- α-quartz SiO2(0001) with 9.7 F per nm², recoil ejection of F from the surface, kick along the outward normal to the F atom, which has 1 F-Si bond to the surface and is outermost, 1.44 nm² cell at 0 K, one trajectory after a recoil of 8.681 eV: r2SCAN molecular dynamics height of the F atom above its initial position at 5.97 fs 0.53 Å, height of the F atom above its initial position at 13.07 fs 1.06 Å, height of the F atom above its initial position at 22.09 fs 1.58 Å, height of the F atom above its initial position at 33.62 fs 2.08 Å, height of the F atom above its initial position at 47.55 fs 2.56 Å, height of the F atom above its initial position at 63.38 fs 3.04 Å
- initially bare TiN(100), then modified (N replaced by 3 F: 5.6 per nm²), recoil ejection of F from the surface, kick along the outward normal to the F atom, which has 1 F-Ti bond to the surface and lies 0.02 Å below the highest atom, 0.71 nm² cell at 0 K, one trajectory after a recoil of 8.328 eV: r2SCAN molecular dynamics (remark: the fragment may still share charge with the slab where its flight was stopped) height of the F atom above its initial position at 5.93 fs 0.54 Å, height of the F atom above its initial position at 12.25 fs 1.07 Å, height of the F atom above its initial position at 18 fs 1.51 Å, height of the F atom above its initial position at 25.59 fs 2.02 Å, height of the F atom above its initial position at 33.98 fs 2.51 Å, height of the F atom above its initial position at 44.7 fs 3.07 Å
- slab of Si(100)-(2×1) with the dimer atoms capped by one OH each along one side of the row and one H each along the other, and 3.4 OH per nm² subsequently exchanged for F, recoil ejection of F from the surface, kick along the outward normal to the F atom, which has 1 F-Si bond to the surface and is outermost, 1.18 nm² cell at 0 K, one trajectory after a recoil of 6.816 eV: r2SCAN molecular dynamics height of the F atom above its initial position at 6.76 fs 0.53 Å, height of the F atom above its initial position at 14.86 fs 1.06 Å, height of the F atom above its initial position at 23.86 fs 1.53 Å, height of the F atom above its initial position at 35.86 fs 2.03 Å, height of the F atom above its initial position at 50.86 fs 2.53 Å, height of the F atom above its initial position at 67.36 fs 3.00 Å